With r²SCAN+rVV10, we obtain for Cs2RbAlCl6 in Fm-3m an atomic volume of 30.9 Å³ per atom.

Calculations on Mg2GeI6 in #162 with r²SCAN+rVV10 yield an atomic volume of 34.8 Å³ per atom.

Calculations on PbMgCo2F8 in P2/m with r²SCAN+U yield an atomic volume of 13.3 Å³ per atom.

Calculations on Sr5Rh2Bi in I4/mcm with r²SCAN yield an atomic volume of 32.5 Å³ per atom.

Calculations on La4YSc3Se8 in #166 with r²SCAN yield an atomic volume of 24.7 Å³ per atom.

Calculations on Cs2RbRh3F12 in #166 with r²SCAN yield an atomic volume of 17.1 Å³ per atom.

Calculations on ordered Hf0.75Zr0.25N in #221 with r²SCAN yield an atomic volume of 11.7 Å³ per atom.

Calculations on TiCu4Sn in #216 with r²SCAN yield an atomic volume of 14.0 Å³ per atom.

Calculations on Ca4Bi2O9 in #14 with r²SCAN yield an atomic volume of 13.7 Å³ per atom.

With r²SCAN, we obtain for MgCuGa5 in #123 an atomic volume of 17.1 Å³ per atom.

With r²SCAN, we obtain for LiSr2Ge3 in #70 an atomic volume of 25.0 Å³ per atom.

With r²SCAN+U, we obtain for BaYbFe4O7 in #4 an atomic volume of 13.7 Å³ per atom.